DFT results

DFT (r2SCAN) predicts that the (501) surface of IrFe₄ in I4/m, no. 87 has a work function Φ of 4.23 eV.
DFT (r2SCAN) gives V6O13 in C2/m a Wulff shape elongation of 1.19, a particle flatness (Wulff model) of 1.65, a percentage area of the main crystallographic form in the equilibrium habit of 48.7 %, a weighted surface energy γ̄ (Wulff shape) of 0.60 J m⁻², a ΔE_f (5 nm particle) of -2.528 eV/atom and a sphericity of the Wulff shape of 0.82.
DFT (PBEsol) gives Au₁₆CrY₁₅ in Fm3̄m, no. 225 a largest local moment of 3.89 μ_B, a saturation magnetisation μ_0M_s of 0.00 T, a Fermi-level spin polarization magnitude of 0.00 % and an energy gain of the FM state over the most stable alternative spin configuration of -7 meV per magnetic atom.
DFT (r2SCAN) gives the (010) surface of calcium metavanadate in Pbcn, no. 60 an ionization potential (IP) of 7.73 eV.